First-principles data

cubic ordered In<sub>0.25</sub>Al<sub>0.75</sub>P in P-43m, Fe in an interstitial position, alloy with ordered site occupancies by DD-RSH-CAM → d<sub>min</sub>(Fe–P), q = +2 2.38 Å, d<sub>min</sub>(Fe–P), q = +1 2.32 Å, d<sub>min</sub>(Fe–P), q = 0 2.35 Å